First-principles data

Calculations on trigonal Pt2Ni in P-3m1 (no spin) with r2SCAN+rVV10 yield a theoretical density of 18.12 g/cm³, an E_coh per atom of 5.74 eV/atom and a density of states at the Fermi level of 1.682 per eV per atom.

With DFT (PBEsol), we obtain for rhombohedral Sn2InNi2Sb in R-3m a theoretical density of 8.26 g/cm³, an energy relative to competing phases of 43 meV atom⁻¹ and a density of states at the Fermi level of 0.47 per eV per atom.

Calculations on cubic Al3Lu2La3O12 in Ia-3d with hybrid DFT (HSE06) yield a formation energy of -3.5 eV/atom.

Calculations on cubic Nb3MnO4 in Pm-3n with DFT (r2SCAN) (remark: the magnetic order is undecided) yield a largest atom-resolved magnetic moment of 3.55 μ_B, a magnetization of 0.00 T and a magnitude of the spin polarization at the Fermi level of 0.00 %.

With DFT (r2SCAN), we obtain for the (10-1) surface of FeCoSi2 in P21 a specific surface energy of 2.2 J/m².

Calculations on triclinic Hf2NiGd4O12 in P1 with hybrid DFT (HSE06) yield a theoretical Eg of 2.6 eV.

With r2SCAN+rVV10, we obtain for orthorhombic TiZrPb4O12 in Cmmm a formation energy of -1.8 eV/atom.

Calculations on D022 Ni3Ta in I4/mmm with DFT (r2SCAN) yield a modulus of elasticity in shear of 104 GPa and an elastic modulus of 274 GPa.

Calculations on the (051) surface plane of orthorhombic Pt2Nb in Immm with DFT (r2SCAN) yield an E_vac − EF of 4.9 eV.

With r2SCAN+U, we obtain for the (10-1) surface of Ni7Ga2O10 in P21/m a specific surface energy of 1.1 J/m².

With DFT (r2SCAN), we obtain for Rb3YIrO6 in R-3c a formation energy of -1.9 eV/atom.

Calculations on the (310) surface plane of tetragonal RhLi4H5 in I4/m with DFT (r2SCAN) yield an E_vac − EF of 2.8 eV.